Simulation summary

According to HSE06 with spin–orbit coupling, the AlₓGa₁₋ₓSb (x = 0.6875)/Al₀.₂₅Ga₀.₇₅As₀.₀₆₂₅Sb₀.₉₃₇₅ interface (substrate: InAs(001)) has a conduction-band offset (Al₀.₂₅Ga₀.₇₅As₀.₀₆₂₅Sb₀.₉₃₇₅ minus Al₀.₆₈₇₅Ga₀.₃₁₂₅Sb) of -0.291 eV, a valence-band offset (Al₀.₆₈₇₅Ga₀.₃₁₂₅Sb minus Al₀.₂₅Ga₀.₇₅As₀.₀₆₂₅Sb₀.₉₃₇₅) of -0.145 eV, a calculated Eg(Al₀.₆₈₇₅Ga₀.₃₁₂₅Sb) of 1.298 eV and a calculated Eg(Al₀.₂₅Ga₀.₇₅As₀.₀₆₂₅Sb₀.₉₃₇₅) of 0.861 eV. At the r²SCAN+rVV10 level, W(110) on Sc2Si2O7(110) (thortveitite structure) (remark: this method failed a lab check: a work of adhesion's change between two substrates) shows an interfacial work of separation of 1.30 J/m^2, a min(W_sep, 2γ_metal) of 1.30 J/m^2 and a Young contact angle θY of 132 °. At the r²SCAN+rVV10 level, a Sb₂Te(0001) (P-3m1)/Rb₂TeCl₆(111) (Fm-3m) junction shows a minimum interfacial distance of 3.69 angstrom and a potential step due to the interface dipole of 0.14 eV. According to HSE06, I-42d MgGeAs2(001) on Fd-3m Ge(100), fit 3 (remark: this method missed its lab check) has a valence-band offset (MgGeAs₂ minus Ge) of -0.51 eV and a conduction-band offset (MgGeAs₂ minus Ge) of 0.30 eV. At the r²SCAN+rVV10 level, ML ZrSe₃ on an IrO₂(110) electrode (remark: the sheet didn't stay whole) shows a rigid work of separation of 0.968 J/m^2, an equilibrium interlayer distance deq of 2.00 angstrom, a WF of the contact of 6.034 eV and a vacuum-level shift ΔE_vac upon sheet adsorption of -1.106 eV. At the dielectric-dependent PBE0 level, the a-Nb₀.₈Si₀.₂O₂.₄/4H-SiC insulator-semiconductor interface (remark: a learned potential made the glass) shows a calculated Eg (insulator) of 5.695 eV. According to r²SCAN+rVV10 with HSE06 band edges, HgCdTe₂(001) (P-4m2) [zincblende (100)] with a ZrW₂(111) (Fd-3m) overlayer (remark: this method failed a lab check: a barrier's change between two metals on one substrate) has an n-type barrier height of -0.34 eV and a p-type barrier height of 0.77 eV. According to HSE06 with spin–orbit coupling, the InP/InₓGa₁₋ₓP (x = 0.75) interface (substrate: InP(001)) has a conduction-band offset (In₀.₇₅Ga₀.₂₅P minus InP) of 0.043 eV, a valence-band offset (InP minus In₀.₇₅Ga₀.₂₅P) of -0.090 eV, a calculated Eg(InP) of 1.384 eV and a calculated Eg(In₀.₇₅Ga₀.₂₅P) of 1.337 eV. According to r²SCAN+rVV10, a ZnSiO₃(110) (C2/c)/CuInS₂(101) (I-42d) junction has an interfacial work of separation of 0.92 J/m^2, a minimum interfacial distance of 2.12 angstrom and a potential step due to the interface dipole of 0.46 eV. According to r²SCAN with hybrid band edges, the a-Ta₀.₉Sn₀.₁O₂.₄₅/GaN insulator-semiconductor interface (remark: a learned potential made the glass) has a valence band offset (VBO, hole barrier) of 1.259 eV. At the r2SCAN level, LaIr₂ deposited on diamond(001) shows an interfacial energy of 4.55 J/m^2. At the r²SCAN+rVV10 with HSE06 band edges level, GeSe(100) (Pnma) deposited on Al₂O₃(01-12) (R-3c) shows a valence-band offset (GeSe minus Al₂O₃) of 3.43 eV and a conduction-band offset (GeSe minus Al₂O₃) of -3.43 eV. At the r²SCAN+rVV10 level, a Ca(111) (Fm-3m)/Cu(111) (Fm-3m) junction shows an interfacial work of separation of 2.32 J/m^2, a minimum interfacial distance of 2.71 angstrom and a contact potential of -1.74 eV. At the r²SCAN+rVV10 level, a C(100) (Fd-3m)/Sc₂O₂S(0001) (P6₃/mmc) junction shows a minimum interfacial distance of 1.42 angstrom. According to r2SCAN, La deposited on InGaAs₂(110) has an interfacial energy of -3.36 J/m^2. According to r²SCAN+rVV10 with HSE06 band edges, Ag(111) on SnO2(100) (rutile structure) has an n-type barrier height of -0.63 eV. In the lab, Ag on SnO2 shows a Schottky barrier for electrons of 0.65 eV (298 K, photoresponse). According to r2SCAN, the a-Lu₀.₇Hf₀.₃O₁.₆₅/GaN insulator-semiconductor interface (remark: a learned potential made the glass) has an insulator density of 9.169 g/cm^3 and an ε_inf (insulator) of 3.790. According to a dielectric-dependent hybrid with spin–orbit coupling, the SrₓPb₁₋ₓSnO₃ (x = 0.5)/BaZrₓSn₁₋ₓO₃ (x = 0.5) interface (substrate: Sr₀.₅Pb₀.₅SnO₃(001)) (remark: this method failed a lab check: barrier for electrons) has a conduction-band offset (BaZr₀.₅Sn₀.₅O₃ minus Sr₀.₅Pb₀.₅SnO₃) of 2.566 eV. According to r²SCAN+rVV10 with HSE06 band edges, AlSb(100) (F-43m) with an YSb(100) (Fm-3m) overlayer (remark: this method failed a lab check: a barrier's change between two metals on one substrate) has an n-type barrier height of 1.47 eV and a p-type barrier height of 0.08 eV. At the r2SCAN level, Al on ZnO(10-10) shows an interfacial energy of -4.56 J/m^2. At the r²SCAN+rVV10 level, the Sb(0001)–α-MoB-type MoB(112) interface shows an interfacial work of separation of 1.31 J/m^2, a min(W_sep, 2γ_metal) of 0.60 J/m^2, a Young contact angle θY of 0 ° and an interlayer distance at the interface of 2.14 angstrom. At the r²SCAN+rVV10 level, a Ti₃InN(110) (Pm-3m)/ZnGeAs₂(101) (I-42d) junction shows a minimum interfacial distance of 2.58 angstrom and a potential step due to the interface dipole of -1.20 eV. At the r²SCAN+rVV10 level, a VH₂(110) (Fm-3m)/HfSiO₄(100) (I4₁/amd) junction (remark: this method failed a lab check: work of separation) shows an interfacial work of separation of 1.00 J/m^2. At the r²SCAN+rVV10 level, C2/m NbAs2(001) on Pm-3m BaZrO3(110) (remark: this method failed a lab check: work of separation) shows an interfacial work of separation of 1.51 J/m^2. According to r²SCAN with HSE06 band edges, crystalline NbPt/a-Al₂O₃, with 4.5 interfacial O atoms per nm² (remark: a learned potential made the glass; doubtful) has a p-type barrier height of 3.841 eV. At the r²SCAN+rVV10 level, a Sb₂S₃(101) (Pnma)/In₂S₃(001) (I4₁/amd) junction shows an interfacial work of separation of 0.34 J/m^2, a minimum interfacial distance of 2.56 angstrom and a potential step due to the interface dipole of -0.09 eV. At the r2SCAN level, largely disordered CaRh/a-HfO₂, with 7 interfacial O atoms per nm² (remark: a learned potential made the glass; this method failed its lab check) shows an effective work function of 3.670 eV. According to r²SCAN with HSE06 band edges, YSi deposited on InGaP₂(001) (remark: this method failed a lab check: a barrier's change between two contacts on one III–V crystal; this method failed a lab check: a barrier's change between two nitrides or other such compounds on Si or Ge) has an n-type barrier height of 0.57 eV and a p-type barrier height of 1.16 eV. At the r²SCAN with HSE06 band edges level, crystalline Ta3Pt on amorphous Al2O3 with 2 O/nm² between them (remark: a learned potential made the glass; doubtful) shows a p-type barrier height of 4.175 eV. At the r2SCAN level, P in place of Si at the interface of SiO2 on Si(111), graded model (1.95×10¹⁴ per cm²) (remark: a nearly equal site gives another shift; energies inside the oxide are probably several eV too high; an idealized interface; this method failed its lab check) shows a relative energy when substituting for Si in the bulk-like region of Si (main interface site = 0) of 0.08 eV, an energy for Si-site substitution in the sixth atomic plane of Si with respect to the main interfacial site of 0.10 eV, a relative energy (Si site in the 3rd Si atomic layer vs. main interface site) of 0.02 eV, an energy of the substitutional solute in the first atomic layer on the Si side, relative to the primary interface site of 1.14 eV, an energy for Si-site substitution in the second atomic layer of Si with respect to the main interfacial site of 0.00 eV and a ΔE (substituting for Si in bulk SiO₂, relative to the main interface site) of 4.46 eV. At the r²SCAN+rVV10 with HSE06 band edges level, ML ZrS₂ on a PdBi₂ electrode (remark: this method failed a lab check: a barrier's change between two contacts, against spectra) shows an n-type barrier height of 0.276 eV and a p-type barrier height of 1.71 eV. At the r²SCAN+rVV10 level, a Cs₂HgO₂(001) (I4/mmm)/RbIO₃(11-20) (R3m) junction shows an interfacial work of separation of 0.19 J/m^2, a minimum interfacial distance of 3.25 angstrom and a potential step due to the interface dipole of -0.37 eV.